DFT results

| Compound | System | Functional | Remark | Result |
|---|---|---|---|---|
| hydrogenated amorphous silicon carbide (a-SiC:H, 42 at.% H, Si40C44H60 cell) | reaction Si-H + HBr → Si-Br + H2 of one molecule with one Si-H bond, one typical site, r(Si–H) = 1.48 Å, CN of attacked Si = 1 H + 3 C, CN of leaving H = 1 Si | PBE0-D3(BJ) on r2SCAN+rVV10 geometries | the glass is a bond-switching model | calculated band gap at Γ of the host cell before the molecule is added 4.57 eV; calculated supercell band gap at Γ with the unreacted molecule nearby 4.48 eV; calculated E_LUMO − E_HOMO at Γ for the TS cell 3.70 eV; calculated Γ-point band gap of the product supercell 4.54 eV |
| vitreous La2Si2O7 | reaction La-O + CH3OH → La-OCH3 + H-O of one molecule with one La-O bond, at one representative 2.74 Å La–O bond, attacked La coordinated by 7 O, leaving O by 4 La at 94°, 105° and 133° to that bond | PBE0-D3(BJ) on r2SCAN+rVV10 geometries | a learned potential made the glass | calculated band gap at Γ of the host cell before the molecule is added 6.96 eV; calculated supercell band gap at Γ with the unreacted molecule nearby 7.01 eV; calculated E_LUMO − E_HOMO at Γ for the TS cell 6.70 eV; calculated Γ-point band gap of the product supercell 6.87 eV |
| borophosphosilicate glass (Si28B6P4O75, B:P:Si = 3:2:14) | reaction B-O + HBr → B-Br + H-O of one molecule with one B-O bond, for one 1.37 Å B–O bond chosen for a low-energy transition state, attacked B bonded to 3 O, leaving O bonded to 1 B and 1 Si with a bond angle of 118° | PBE0-D3(BJ) on r2SCAN+rVV10 geometries | the glass is a bond-switching model | calculated band gap at Γ of the host cell before the molecule is added 7.73 eV; calculated supercell band gap at Γ with the unreacted molecule nearby 7.44 eV |
| vitreous GeO2 | reaction Ge-O + HBr → Ge-Br + H-O of one molecule with one Ge-O bond, attack on the Ge of an GeO4 unit at one 1.74 Å bond chosen for a low saddle point, leaving O shared by 2 Ge with a bridging angle of 131° | PBE0-D3(BJ) on r2SCAN+rVV10 geometries | a learned potential made the glass | calculated band gap at Γ of the host cell before the molecule is added 5.71 eV; calculated supercell band gap at Γ with the unreacted molecule nearby 4.63 eV |
| vitreous MgSiO3 | reaction Si-O + HBr → Si-Br + H-O of one molecule with one Si-O bond, single typical site, bond length 1.62 Å, target Si coordination: 4 O, leaving O coordination: 1 Si and 2 Mg, angles to the bond at O: 100°, 141° | PBE0-D3(BJ) on r2SCAN+rVV10 geometries | a learned potential made the glass; the molecule falls apart with no barrier; the attacked bond doesn't fully break | calculated Γ-point band gap of the product supercell 5.86 eV |
| amorphous Ga2O3 | reaction Ga-O + HF → Ga-F + H-O of one molecule with one Ga-O bond, at one 1.84 Å bond picked as typical, with the attacked Ga bonded to 5 O, and the leaving O to 3 Ga at angles of 99° and 129° to the bond | r2SCAN+rVV10 | a learned potential made the glass | calculated band gap at Γ of the host cell before the molecule is added 2.40 eV; calculated supercell band gap at Γ with the unreacted molecule nearby 2.40 eV |
| amorphous Al2SiO5 | reaction Al-O + H2 → Al-H + H-O of one molecule with one Al-O bond, at one 1.76 Å bond picked as typical, with the attacked Al bonded to 4 O, and the leaving O to 3 Al at angles of 114° and 128° to the bond | PBE0-D3(BJ) on r2SCAN+rVV10 geometries | a learned potential made the glass; the attacked bond doesn't fully break | calculated Γ-point band gap of the product supercell 6.27 eV |
| vitreous TiSi2O6 | reaction Si-O + NH3 → Si-NH2 + H-O of one molecule with one Si-O bond, for one 1.66 Å Si–O bond chosen for a low-energy transition state, attacked Si bonded to 4 O, leaving O bonded to 1 Si and 1 Ti with a bond angle of 142° | r2SCAN+rVV10 | a learned potential made the glass | calculated band gap at Γ of the host cell before the molecule is added 3.70 eV; calculated supercell band gap at Γ with the unreacted molecule nearby 3.74 eV; calculated Γ-point band gap of the product supercell 3.52 eV |
| amorphous Hf2Si2O5N2 | reaction Si-O + H2 → Si-H + H-O of one molecule with one Si-O bond, at one 1.66 Å bond picked as typical, with the attacked Si bonded to 2 O and 2 N, and the leaving O to 1 Si and 2 Hf at angles of 92° and 97° to the bond | PBE0-D3(BJ) on r2SCAN+rVV10 geometries | a learned potential made the glass; the highest of 2 saddles | calculated E_LUMO − E_HOMO at Γ for the TS cell 4.88 eV |
| vitreous GeS2 | reaction S-S + HCl → S-Cl + H-S of one molecule with one S-S bond, at one 2.06 Å bond picked for a low transition state, with the attacked S bonded to 1 S and 1 Ge, and the leaving S to 2 S at an angle of 107° to the bond | PBE0-D3(BJ) on r2SCAN+rVV10 geometries | a learned potential made the glass; the highest of 3 saddles; a higher saddle may lie on the way | calculated E_LUMO − E_HOMO at Γ for the TS cell 3.21 eV |
| vitreous Zr2Al2O7 | reaction Al-O + HCl → Al-Cl + H-O of one molecule with one Al-O bond, at one 1.74 Å bond chosen for a low-energy saddle point, where the Al under attack has 4 O neighbours and the leaving O has 2 Al and 1 Zr, its other bonds lying at 115° and 129° to this one | PBE0-D3(BJ) on r2SCAN+rVV10 geometries | a learned potential made the glass | calculated band gap at Γ of the host cell before the molecule is added 5.81 eV |
| Si28B24N54C8H10 model of amorphous SiBCN with 8 at.% hydrogen | reaction B-C + CH3OH → B-OCH3 + H-C of one molecule with one B-C bond, for a single B–C bond of 1.6 Å chosen as representative, the attacked B having 2 N and 1 C nearest neighbours and the leaving C having 2 B and 2 Si, at 92°, 118° and 121° to the bond | PBE0-D3(BJ) on r2SCAN+rVV10 geometries | the glass is a bond-switching model; this glass's gap and easiest reactions may be those of defects | calculated band gap at Γ of the host cell before the molecule is added 4.30 eV; calculated supercell band gap at Γ with the unreacted molecule nearby 4.36 eV; calculated E_LUMO − E_HOMO at Γ for the TS cell 4.32 eV; calculated Γ-point band gap of the product supercell 4.29 eV |
| vitreous Nb2O5 | reaction Nb-O + H2 → Nb-H + H-O of one molecule with one Nb-O bond, single typical site: bond length 1.86 Å, Nb under attack with 6 O neighbors, departing O with 2 Nb neighbors and a bond angle of 145° | r2SCAN+rVV10 | a learned potential made the glass; reducing the cations instead may be far more favourable; the attacked bond doesn't fully break | calculated E_LUMO − E_HOMO at Γ for the TS cell 3.05 eV; calculated Γ-point band gap of the product supercell 2.88 eV |
| vitreous ZrSiO4 | reaction Si-O + H2 → Si-H + H-O of one molecule with one Si-O bond, local geometry of one site picked for a low-energy final state: 1.67 Å bond from the attacked Si (4 O ligands) to the leaving O (bound to 1 Si and 2 Zr, angles to the bond 98° and 105°) | r2SCAN+rVV10 | a learned potential made the glass | calculated band gap at Γ of the host cell before the molecule is added 4.34 eV; calculated supercell band gap at Γ with the unreacted molecule nearby 4.34 eV; calculated E_LUMO − E_HOMO at Γ for the TS cell 4.25 eV; calculated Γ-point band gap of the product supercell 4.18 eV |
| low-k organosilicate glass (SiCOH) with a 1:3 CH3:Si ratio (Si30C10O55H30 supercell) | reaction Si-O + HBr → Si-Br + H-O of one molecule with one Si-O bond, attack on the Si of an SiO4 unit at one 1.62 Å bond chosen for a low saddle point, leaving O shared by 2 Si with a bridging angle of 122° | PBE0-D3(BJ) on r2SCAN+rVV10 geometries | the glass is a bond-switching model; the attacked bond doesn't fully break | calculated E_LUMO − E_HOMO at Γ for the TS cell 6.47 eV; calculated Γ-point band gap of the product supercell 7.40 eV |
| vitreous InGaZnO4 | reaction Ga-O + NH3 → Ga-NH2 + H-O of one molecule with one Ga-O bond, single typical site, bond length 1.84 Å, target Ga coordination: 4 O, leaving O coordination: 2 Ga and 1 Zn, angles to the bond at O: 118°, 122° | PBE0-D3(BJ) on r2SCAN+rVV10 geometries | a learned potential made the glass | calculated band gap at Γ of the host cell before the molecule is added 3.24 eV; calculated supercell band gap at Γ with the unreacted molecule nearby 3.47 eV |